Compound  Symmetry  System  Theory  Remark  Result
Bi (single atom) / pristine free-standing graphene  -  relaxed adsorption geometry  r²SCAN+rVV10  -  Bader charge of Bi 0.03 e; Hirshfeld moment of Bi 2.84 μB; net spin moment 3 μB; shortest Bi-C distance 3.63 Å
one bismuth atom on an unsupported, defect-free monolayer of InSe  -  relaxed adsorption geometry  r²SCAN+rVV10  -  Bader charge of Bi 0.11 e; Hirshfeld moment of Bi 2.56 μB; net spin moment 3 μB; shortest Bi-Se distance 3.61 Å
one Bi interstitial in organosilicate glass (SiCOH) with one CH3 per Si  -  q = 0, cell-to-cell mean  r²SCAN  the glass is a bond-switching model  Bader charge of Bi (at the transition state of migration) 0.14 e; net spin moment (at the transition state of migration) 1.7 μB; distance from Bi to its nearest atom (at the transition state of migration) 2.82 Å; strain energy of the glass (at the transition state of migration) 1.23 eV
single Bi atom on S-deficient freestanding monolayer 1H-WS2, two neighbouring S atoms removed from the top surface  -  adsorbed from below  r²SCAN+rVV10  -  Bader charge of Bi 0.10 e; Hirshfeld moment of Bi 2.67 μB; net spin moment 3 μB; shortest Bi-S distance 3.61 Å
AlAs  F-43m  Bi on As's site at the intrinsic stacking fault on (111), charge 0  r²SCAN  -  Bader charge of Bi (on the site nearest the fault plane) -1.81 e; distance from Bi to its nearest atom (on the site nearest the fault plane) 2.655 Å; Bader charge of Bi (far from the fault) -1.81 e; distance from Bi to its nearest atom (far from the fault) 2.65 Å; relaxation volume (far from the fault) 15.5 Å³
single Bi atom on freestanding 1T-PtS2 monolayer with two S vacancies at nearest sites on opposite faces  -  relaxed adsorption geometry  r²SCAN+rVV10  -  Bader charge of Bi 0.75 e; Hirshfeld moment of Bi 0.20 μB; net spin moment 1 μB; shortest Bi-Pt distance 2.69 Å
elemental silicon  No. 227  cleavage through a sheet of Bi on Si sites in the (111) plane, 1.95 Bi atoms/nm² (1 per 4 primitive in-plane cells), charge-neutral supercell, cleavage plane between atomic layers 2.36 Å apart, Bi in the crystal prior to cleavage  r²SCAN  -  Bader charge of Bi -0.26 e; shortest Bi-Si distance 2.607 Å; expansion normal to the sheet 0.14 Å
germanium  No. 227  Bi on Ge's site at the intrinsic stacking fault on (111), q = +1  r²SCAN (VASP)  -  Bader charge of Bi (on the site nearest the fault plane) 0.0 e; shortest Bi-Ge distance (on the site nearest the fault plane) 2.701 Å; displacement of Bi off its site (on the site nearest the fault plane) 0.01 Å; Bader charge of Bi (far from the fault) 0.0 e; shortest Bi-Ge distance (far from the fault) 2.695 Å; displacement of Bi off its site (far from the fault) 0.00 Å
one Bi atom on defect-free freestanding single-layer 1H-NbS2  -  relaxed adsorption geometry  rev-vdW-DF2  -  Bader charge of Bi 1.02 e; Hirshfeld moment of Bi 0.00 μB; net spin moment 0 μB; shortest Bi-S distance 2.60 Å; shortest Bi-Nb distance 3.09 Å
one Bi atom on free-standing monolayer 1H-MoS2 with O substituting both S atoms of one column  -  relaxed adsorption geometry  r²SCAN+rVV10  -  Bader charge of Bi 0.20 e; Hirshfeld moment of Bi 2.53 μB; net spin moment 3 μB; shortest Bi-O distance 2.87 Å